DFT results

When AuSbV2O7 (space group C2) (under biaxial strain of +3% in the (001) plane) is calculated with PBEsol, the d_max from Au to its first coordination shell is 2.014 Å and the lattice strain perpendicular to the (001) planes is -1.504 %.

When La2PtAuAl6 (space group Cm) (under 1 GPa) is calculated with PBEsol, the d_max from Au to its first coordination shell is 2.553 Å and the volumetric change is -1.026 %.

When PdAuAg2 (space group Pmm2) (under biaxial strain of -3% in the (001) plane) is calculated with PBEsol, the d_max from Au to its first coordination shell is 2.872 Å and the lattice strain perpendicular to the (001) planes is 3.520 %.

We ran PBE on AuCuSn2 (space group Pnnm) (uniaxial strain ∥ [001]: -1%) and found that its d_max from Au to its first coordination shell is 2.865 Å and its strain averaged over the two transverse directions is 0.404 %.

We ran PBE on AuIn4 (space group Ccce) (under biaxial strain of -1.5% in the (001) plane) and found that its d_max from Au to its first coordination shell is 2.896 Å and its lattice strain perpendicular to the (001) planes is 1.263 %.

We ran PBEsol on CoAuGeSi (space group Pmn2_1) and found that its d_max from Au to its first coordination shell is 2.881 Å.

When PdAuSn8 (space group C222) (at 2 GPa) is calculated with PBE, the d_max from Au to its first coordination shell is 2.914 Å and the volumetric change is -3.356 %.

We ran r2SCAN on AuPb2Sn2 (space group Ccc2) and found that its d_max from Au to its first coordination shell is 3.022 Å.

When CoAuCu2Sn4 (space group P2/m) (-1% biaxial strain in the (001) plane) is calculated with PBEsol, the d_max from Au to its first coordination shell is 2.776 Å and the lattice strain perpendicular to the (001) planes is 1.117 %.

When ThAu (space group Cmcm) is calculated with r2SCAN, the d_max from Au to its first coordination shell is 3.282 Å.

We ran PBE on LiAuS (space group Fddd) (+2% biaxial strain in the (100) plane) and found that its d_max from Au to its first coordination shell is 2.336 Å and its lattice strain perpendicular to the (100) planes is -2.050 %.

We ran PBE on CuFeCoAu (space group Pmm2) (under biaxial strain of -0.8% in the (001) plane) and found that its d_max from Au to its first coordination shell is 3.088 Å and its lattice strain perpendicular to the (001) planes is 1.555 %.